{"compound": "wurtzite AlN", "space_group": "P63mc", "system": "Ir on Al's site, charge -1, spin 3/2, about C3v symmetry, nucleus: N with 4 Al at 1.89 to 1.90 Å, 3.23 Å from the atom with the most spin", "method": "r2SCAN on HSE06 geometries", "¹⁴N NQCC [MHz]": -0.06, "Voronoi spin population of the atom [electrons]": 0.024}
{"compound": "h-BN", "system": "magnesium on the boron site, at the measured lattice, charge 0, spin 1/2, about C1 symmetry, nucleus: N with 3 B at 1.44 to 1.45 Å, 2.4 Å from the atom with the most spin, mean of 2 alike", "method": "DD-PBE0 on HSE06 geometries", "remark": "the sign means little, as η is near 1", "¹⁴N NQCC [MHz]": -0.24}
{"compound": "wurtzite GaN", "space_group": "P63mc", "system": "Mn on Ga's site next to interstitial F, charge +2, spin 1/2, about Cs symmetry, nucleus: N with 1 Mn at 1.56 Å and 1 Ga at 2.03 Å, 1.56 Å from the atom with the most spin", "method": "r2SCAN on HSE06 geometries", "remark": "may be spin-contaminated", "¹⁴N NQCC [MHz]": 4.05, "Voronoi spin population of the atom [electrons]": -0.309}